Calculated properties

ωB97X-D3(BJ) predicts that the gas-phase protolysis Ru(Me-amd)2(CO)2 + HI → Ru(Me-amd)I(CO)2 + HMe-amd (HMe-amd: N,N'-dimethylacetamidine, Me-amd: N,N'-dimethylacetamidinate) has a transition-state entropy at 298 K and 1 bar (relative to the separated reactants, singlet path, step 2 of 2) of -171.9 J/(mol K) and a zero-point contribution to the transition-state enthalpy (relative to the separated reactants, singlet path, step 2 of 2) of 20.6 kJ/mol. r2SCAN on r2SCAN+rVV10 geometries gives a C atom (in a molecule with no bond to the surface; bonded to 3 H and C; one of 6 alike) of intact adsorbed SiH2(NHtBu)2 on (0001)-oriented α-Al2O3 with its surface hydroxylated to 15.3 bridging OH per nm² (coverage 0.73 per nm²) a Bader charge of C (ground state) of 0.00 e, a Bader charge of C (with the core hole, counting its charge) of -1.09 e, an adsorbate's gain of Bader electrons with the core hole (which overstates the charge transfer) of 0.07 and a range of the initial-state C 1s shifts over the like atoms (highest less lowest) of 0.21 eV. DFT (r2SCAN) gives an excess fluorine atom in a-Ti37Al27C36 (mean over cells) (remark: not checked against measurements; a site's energy may be too low, if the glass itself settled; a cell of the glass isn't fully settled; the settled glass's own saddles weren't calculated, which makes the barrier unsure; a most stable site has a host atom moved to another place, and a lower one may have been missed; the glass itself settled at a site, which makes this unsure; a learned potential made the glass) a zero-point correction to the activation energy of diffusion of -0.01 eV. r2SCAN+rVV10 gives the ligand transfer F* + Sn(acac)2 → acac* + SnF(acac), which hands acac to a top Sc atom (originally bonded to 5 F) on ScF3(100) at its fivefold site (1.62 nm² cell) (remark: the saddle covers only a later part of the step) a Bader charge of the reacting Sc atom at the transition state of 2.27 e, a Bader charge of the reacting F atom at the transition state of -0.76 e and a Bader charge of the reacting Sn atom at the transition state of 1.49 e. LAK on r2SCAN geometries predicts that 4H-SiC (P63mc) with Be on 1.56% of the C sites (7.6×10²⁰ cm⁻³) (periodic array of neutral dopants, site beside 4 Si (quasi-cubic), at the undoped r2SCAN lattice, site symmetry 3m, no spin-orbit coupling) (remark: not checked against measurements; another form is close in energy, and other methods may prefer it; the valence band edge is ill-defined) has a shift on doping of the lowest level into which the valence band edge splits (majority spin) of -0.133 eV, a spectral weight of the lowest level into which the valence band edge splits (majority spin) of 71 %, a shift on doping of the second-lowest level into which the valence band edge splits (majority spin) of 0.618 eV and a spectral weight of the second-lowest level into which the valence band edge splits (majority spin) of 26 %. optB88-vdW//rev-vdW-DF2 gives the reaction Ti(N(CH3)2)2Cl2* + SiI3* → Ti(N(CH3)2)2Cl* + SiClI3* on Si/Ti-terminated Ti5Si3(0001) (remark: this method puts whole depositions too far uphill; the program warned about an electronic state; an adsorbed state has a lower form, perhaps behind a barrier; a pose with a barely broken bond is lower) a reaction energy (each species adsorbed separately) of 2.07 eV. DFT (r2SCAN) gives a Zn atom (bonded to 4 O and 1 H; to 4 O without the defect; 1.97 Å from the defect) at an O vacancy holding one H (charge +1; as H on metal; the missing O was bonded to 1 In, 1 Ga and 1 Zn; nearest metals Ga at 1.8 Å, Zn at 2.0 Å, In at 2.2 Å, In at 3.3 Å and In at 3.7 Å) in amorphous In-Ga-Zn oxide (In:Ga:Zn = 10:1:1) (remark: not checked against measurements; a learned potential made the glass; the structure isn't a minimum in HSE06; without the cell's charged background, about 0.2 eV higher per unit of positive charge; with the core hole its sign may differ) an initial-state Zn 1s binding-energy shift (relative to its element's mean in the defect-free film) of 0.17 eV and an initial-state Zn 1s binding-energy shift (relative to the same atom without the defect) of 0.60 eV. harmonic transition-state theory on r2SCAN+rVV10//rev-vdW-DF2 predicts that the surface reaction Al(CH3)3F_ads → Al(CH3)3_ads + F_ads on RuAl(110), Al/Ru termination (remark: the same calculation in rev-vdW-DF2 missed its lab check on barriers; a bond is so stretched that an adsorbate may be little more than its pieces; only an estimate, as no saddle converged; the slab's lower magnetic state isn't used) has a log10 of the forward rate constant in s⁻¹ (200 °C) of 9.9, a log10 of the forward rate constant in s⁻¹ (300 °C) of 10.4 and a log10 of the forward rate constant in s⁻¹ (400 °C) of 10.7. ωB97M-V//ωB97X-D3(BJ) predicts that the gas-phase dissociation La(NH2)(NEtMe)2⁺ → La(NEtMe)2⁺ (rearranged) + NH2 (remark: not checked against measurements) has a dissociation energy at 0 K of 1.99 eV. r2SCAN+rVV10 gives anatase TiO2:In,Ta (1 In and 1 Ta at Ti sites, 16-formula-unit cell) (lowest arrangement found, stress-free, space group Pm) (remark: not checked against measurements) a mean bond length of Ti of 1.949 Å, a shortest bond of Ti of 1.861 Å, an effective coordination number of Ti of 5.9, a largest displacement of Ti from its ideal site of 0.13 Å, a mean bond length of In of 2.089 Å and a shortest bond of In of 2.045 Å. DFT (PBEsol) gives the band of the antisymmetric Si-Cl stretch of Cl bonded to Si (one mode per cell) at the reacting site after the step SiHCl3(g) → SiHCl2* + Cl* (at the two atoms of one dimer (bare Si and bare Si)) on otherwise Cl-terminated Si(001)-2×1 (2.4 nm² cell) (remark: the product may have lower forms) a harmonic wavenumber of 574 cm-1. hybrid DFT (HSE06) gives Sn on Ga's site near the interface of amorphous Al2O3 on amorphous InGa3Zn2O8 (0.7 Å into the amorphous InGa3Zn2O8 from interface 1, at a site bonded to 4 O) (remark: one site in one model; one charge is only metastable; the glass itself may hold the carrier; this method missed its lab check) a vertical level above valence band of amorphous InGa3Zn2O8 (charge 0 to +1) of 1.43 eV, a relaxation energy after the vertical transition (charge 0 to +1) of 1.91 eV and a mass-weighted displacement ΔQ between the charge states (+1/0) of 9.6 amu^½ Å. ωB97X-D3(BJ) gives the gas-phase proton-transfer reaction MoH2Cl3 + H2 → MoH3Cl2 + HCl a Mo-H distance (new bond in the first product) of 1.65 Å, a Mo-H Mayer bond order (new bond in the first product) of 0.95, a Hirshfeld charge on the Mo in the first product of 0.53 e, a H-Cl distance (new bond in the second product) of 1.28 Å and a H-Cl Mayer bond order (new bond in the second product) of 0.99. r2SCAN+rVV10 gives AlN(10-10) with 6.5 × 10¹⁴ NH2 cm⁻² replaced by Br, starting from one NH2 per top Al and one H per top N (0.93 nm² cell) a mean Bader charge before the modification (surface Al bonded to 1 Br of the added atoms) of 2.51 e, a mean Bader charge after the modification (surface Al bonded to 1 Br of the added atoms) of 2.47 e, a mean length of the intact back bonds to N before the modification (surface Al bonded to 1 Br of the added atoms) of 1.898 Å and a mean length of the intact back bonds to N after the modification (surface Al bonded to 1 Br of the added atoms) of 1.892 Å. rev-vdW-DF2 gives a parallel bilayer of GaSe-type AlS on PtS2 midway between AbC AbbA and AbC BccB stacking (sites lettered from the bottom, anions in capitals, strained to a common lattice) (remark: not checked against measurements) an energy relative to AbC AbbA stacking of 18.57 meV per unit cell, an interlayer spacing between the facing atomic planes of 3.160 Å and an electrostatic potential step (vacuum above minus below) of 181.5 mV. r2SCAN+rVV10 gives the etch step (*N)2(*NH)SiF + HF(g) + H2O(g) → (*N)(*NH)SiF2 + *NH + H2O(g) (HF breaking the Si-N back bond (to *N), with H2O as the proton's relay) on amorphous Si3N4 with 4.3 F and 4.3 NH per nm² (at the Si that starts bonded to F at 1.59, N at 1.69, N at 1.80 and N at 1.84 Å, whose 1.80 Å bond breaks, 1.16 nm² cell) (remark: a ligand bridges two atoms, which the equation doesn't show; its edge-sharing tetrahedra may be unusually reactive; one patch of a glass that a learned potential made; one site of one small amorphous model; the surface is metastable, as it has a lower form) a zero-point correction to the reaction energy (from the separated reactants to the separated products) of 0.16 eV. hybrid DFT (HSE06) predicts that a chlorine interstitial in tetragonal perovskite PbTiO3 (remark: the guest may have taken a host atom's site) has a distance from the Cl atom to its nearest neighbour, Ti (charge +3) of 2.45 Å. ωB97X-D3(BJ) predicts that gaseous W(SiBrCl2)Br4 has a dipole moment of 1.15 D. r2SCAN+rVV10 predicts that the band of the skeletal bend at N bonded to two C and two Ru (mixed with the rock of CH3 bonded to N; the higher in wavenumber of 2 such; one mode per cell) at the reacting site after the step Ta(NMe2)5 → Ta(NMe2)4* + NMe2* on bare (0001)-oriented Ru (1.0 nm² cell) (remark: such values missed their lab check in r2SCAN+rVV10; the product may have lower forms) has a harmonic wavenumber of 547 cm-1 and a harmonic wavenumber with D in place of H of 462 cm-1. r2SCAN ΔSCF on r2SCAN+rVV10 geometries gives an O atom (bonded to C, and to Zn of the surface; O-C 1.17 Å, O-surface Zn 2.27 Å) of intact adsorbed Mo(CO)6 on hydroxylated wurtzite ZnO(0001) surface with 5.6 OH per nm² in bridge sites (coverage 0.92 per nm²) (remark: its lab check passed, but had no case like this; the slab has an unscreened polarization field; a bond of the surface opens) a final-state (screening) part of the O 1s shift (relative to the substrate's own line) of 0.43 eV. DFT (PBEsol) gives diffusion of the Ta vacancy along the (10-12) twin boundary in WC-type TaN (remark: not checked against measurements; the defect probably lies lower away from the boundary) a migration barrier (along [1-210]) of 2.42 eV, a migration barrier (along [10-1-1]) of 3.56 eV, a migration barrier in the easiest direction minus the bulk's of 0.55 eV and a migration barrier in the easiest direction minus the bulk's, plus the segregation energy of 0.21 eV. r2SCAN molecular dynamics predicts that one impact of a neutral 50 eV Ar atom on clean m-HfO2(-111) (incident at 75° from the normal, on a line that passes 1.67 Å from Hf 0.9 Å below the top and 1.94 Å from O 0.4 Å below the top, slab at 0 K) (remark: one trajectory, not a mean) has a greatest depth of the Ar (below the host's highest atom, negative above it) of -0.91 Å, a closest approach of the projectile to any Hf atom of 1.95 Å, a closest approach of the projectile to any O atom of 2.09 Å, a greatest recoil energy of any of the slab's O atoms of 0.70 eV and a greatest recoil energy of any of the slab's Hf atoms of 0.63 eV. harmonic transition-state theory on optB88-vdW//rev-vdW-DF2 gives the reaction Al(hfac)I2* → Al(hfac)I* + I* on Al/Cu-terminated η2-CuAl(001) (axes b < c < a) (hfac: hexafluoroacetylacetonate) (remark: the same calculation in rev-vdW-DF2 missed its lab check on barriers) a log10 of the forward rate constant in s⁻¹ (200 °C) of 12.0, a log10 of the forward rate constant in s⁻¹ (300 °C) of 12.1, a log10 of the forward rate constant in s⁻¹ (400 °C) of 12.1, a log10 of the backward rate constant in s⁻¹ (300 °C, per site at unit coverages) of 4.5 and a log10 of the reaction probability per collision from the gas (300 °C) of 0.0. HISS predicts that an O vacancy with 2 N in place of 2 O beside it near the interface of orthorhombic Hf0.5Zr0.5O2(100) on amorphous SiO2 (0.3 Å into the orthorhombic Hf0.5Zr0.5O2 from interface 1) (remark: one site in one model; a metastable level in HSE06; the defect moves or rebonds away from this site; includes a wider rearrangement of the stack; the same calculation in HSE06 missed its lab check) has a transition level above valence band of orthorhombic Hf0.5Zr0.5O2 (+2/+1) of 2.32 eV and a transition level above valence band of orthorhombic Hf0.5Zr0.5O2 (+1/0) of 2.36 eV.